Calculated properties

RPBE on rescaled r2SCAN geometries predicts that a free-standing (111) nanofilm (thickness 0.64 nm) of tantalum nitride [Fm$\bar{3}$m] (5 atomic layers, both faces Ta-terminated) (remark: this method missed its lab check on elements' work functions) has a workfunction ϕ of 4.72 eV.
RPBE on rescaled r2SCAN geometries gives a free-standing (100) nanofilm (thickness 1.07 nm) of Al$_2$Sc intermetallic [Fd$\bar{3}$m] (11 atomic layers, both faces Al-terminated) (remark: this method missed its lab check on elements' work functions) a workfunction ϕ of 4.14 eV.
RPBE//r2SCAN+rVV10 gives initially bare Ru(0001), after adsorbing 7.9 I per nm² (0.76 nm² cell) (remark: r2SCAN+rVV10 missed its lab check on level shifts) an electronic work function of 4.15 eV and a work function change relative to the unmodified surface of -0.65 eV.
r2SCAN meta-GGA predicts that a free-standing (111) nanofilm (thickness 0.69 nm) of purple plague [Fm$\bar{3}$m] (6 atomic layers, both faces Al-terminated and cut 0.87 Å above the next Au layer) (remark: this method missed its lab check on elements' work functions) has a workfunction ϕ of 4.45 eV.
RPBE on rescaled r2SCAN geometries gives a free-standing (100) nanofilm (thickness 0.23 nm) of hafnium nitride [Fm$\bar{3}$m] (1 atomic layer) (remark: this method missed its lab check on elements' work functions) a workfunction ϕ of 3.76 eV.
rev-vdW-DF2//r2SCAN+rVV10 gives bare Rh(111) following bromine adsorption, 8.0 × 10¹⁴ cm⁻² Br added (0.75 nm² cell) (remark: r2SCAN+rVV10 missed its lab check on level shifts; r2SCAN+rVV10's magnetism here may be an artefact) an electronic work function of 5.29 eV and a work function change relative to the unmodified surface of -0.16 eV.
PBEsol on rescaled r2SCAN geometries predicts that a free-standing 2.3 nm diameter [110] nanowire of Au [Fm-3m] (69 atoms per repeat) (remark: this method missed its lab check on elements' work functions) has a workfunction ϕ of 5.22 eV.
rev-vdW-DF2 gives CH$_3$-covered Al-terminated NiAl(100) (1.0 nm² cell) a WF at 11.0 per nm² of 4.69 eV and an average QTAIM (Bader) charge per adsorbate at 11.0 nm⁻² of -0.70 e.